First-principles data

When orthorhombic RbMnHfS3 (Cmcm) is calculated with r²SCAN, the magnetic moment per atom is 0.67 μB per atom.
When orthorhombic WCoSi (Pnma) is calculated with r²SCAN, the magnetic moment per atom is 0.00 μB per atom.
When LaAl3AmO7 (P21) is calculated with r²SCAN, the magnetic moment per atom is 0.58 μB per atom.
We ran r²SCAN on rhombohedral Bi3AmRu4O14 (R-3m) and found that its magnetic moment per atom is 0.25 μB per atom.
We ran r2SCAN+rVV10 on trigonal RbTlTcCl6 (P-31c) and found that its magnetic moment per atom is 0.00 μB per atom.
We ran r2SCAN+U on TlPuWO6 (Imma) and found that its magnetic moment per atom is 0.33 μB per atom.
We ran r²SCAN on monoclinic Fe2Pt2Cu3 (C2/m) and found that its magnetic moment per atom is 0.98 μB per atom.
When tetragonal MgMn4Pd15 (P4/mmm) is calculated with r²SCAN, the magnetic moment per atom is 0.00 μB per atom.
We ran r2SCAN+U on trigonal KNpGeBr6 (P-31c) and found that its magnetic moment per atom is 0.44 μB per atom.
We ran r2SCAN+U+rVV10 on monoclinic CuRuI6 (C2/m) and found that its magnetic moment per atom is 0.00 μB per atom.
We ran r2SCAN+U on orthorhombic KNiRhF5 (Imma) and found that its magnetic moment per atom is 0.05 μB per atom.
When tetragonal UMn4P2 (P42/mnm) is calculated with r²SCAN, the magnetic moment per atom is 0.00 μB per atom.
When triclinic CsIrHF6 (P1) is calculated with r²SCAN, the magnetic moment per atom is 0.11 μB per atom.
We ran r2SCAN+U on monoclinic KNp(AsO4)2 (C2/m) and found that its magnetic moment per atom is 0.17 μB per atom.
When La4AuTe3 (Cmmm) is calculated with r2SCAN+rVV10, the magnetic moment per atom is 0.08 μB per atom.
When monoclinic Mn4Pd5Au (C2/m) is calculated with r²SCAN, the magnetic moment per atom is 0.00 μB per atom.
We ran r²SCAN on orthorhombic Fe5PdPt6 (Cmmm) and found that its magnetic moment per atom is 1.60 μB per atom.
We ran r²SCAN on monoclinic Ba2Sr3Au2 (C2/m) and found that its magnetic moment per atom is 0.06 μB per atom.
When orthorhombic LaYCo3 (Cmcm) is calculated with r²SCAN, the magnetic moment per atom is 0.00 μB per atom.
We ran r²SCAN on triclinic V5Mo4Cr2 (P-1) and found that its magnetic moment per atom is 0.00 μB per atom.
We ran r²SCAN on tetragonal CoRh9Pt2 (P4/mmm) and found that its magnetic moment per atom is 0.34 μB per atom.
We ran r²SCAN on hexagonal CaCo2In9 (P6/mmm) and found that its magnetic moment per atom is 0.00 μB per atom.
When orthorhombic CuSeO3·2H2O (P212121) is calculated with r²SCAN, the magnetic moment per atom is 0.00 μB per atom.
When monoclinic RbPuTiCl6 (C2/c) is calculated with r2SCAN+U+rVV10, the magnetic moment per atom is 0.78 μB per atom.
We ran r²SCAN on orthorhombic Mg14CrSn (Amm2) and found that its magnetic moment per atom is 0.00 μB per atom.
When monoclinic MgMn2Fe2(PO4)4 (Pm) is calculated with r2SCAN+U, the magnetic moment per atom is 0.00 μB per atom.
When hexagonal ScTiIr (P-62m) is calculated with r²SCAN, the magnetic moment per atom is 0.00 μB per atom.
We ran r²SCAN on cubic Nb2MnRu (Fm-3m) and found that its magnetic moment per atom is 0.00 μB per atom.
We ran r2SCAN+U on monoclinic BaCoPaO5 (C2/c) and found that its magnetic moment per atom is 0.00 μB per atom.
We ran r2SCAN+U on triclinic CrV(P2O7)2 (P1) and found that its magnetic moment per atom is 0.15 μB per atom.
When orthorhombic RaRu2Xe5F22 (Fmmm) is calculated with r²SCAN, the magnetic moment per atom is 0.20 μB per atom.
When monoclinic CrRu5 (Cm) is calculated with r²SCAN, the magnetic moment per atom is 0.00 μB per atom.